First-principles data

With DFT (r2SCAN), we obtain for InBAs2 (P-4m2) a volume of 20.3 A^3/atom.